Simulation summary

With DFT-HSE06, we obtain for interstitial carbon near the 4H-SiC(11̄00)/SiO₂ interface (a-SiO₂, 1.1 Å from interface 1, bonding 1 C + 1 O (charge +2) / 1 O (charge -2)) (remark: one site in one model; its rebonding leaves an atom further out short of a bond; this method missed its lab check) a C1̄3 Fermi-contact coupling constant of the atom with the highest spin density, charge state +1 of 107.7 MHz.
With DFT-HSE06, we obtain for near-interface C_O plus H in an a-Al₂O₃/a-InGaZnO₄ stack (in the amorphous InGaZnO₄, 6.3 Å away from interface 2) (remark: one site in one model; its depth differs with its charge; this method missed its lab check) a C1̄3 Fermi-contact coupling constant of the atom with the highest spin density, charge state +2 of 42.2 MHz.
With DFT-HSE06, we obtain for a C dangling bond (backed by three C) near the interface of SiO2 on diamond(111) (0.9 Å into the diamond from interface 1) (remark: one site in one model; this method missed its lab check) a C1̄3 Fermi-contact coupling constant of the atom with the highest spin density, charge state 0 of 222.5 MHz.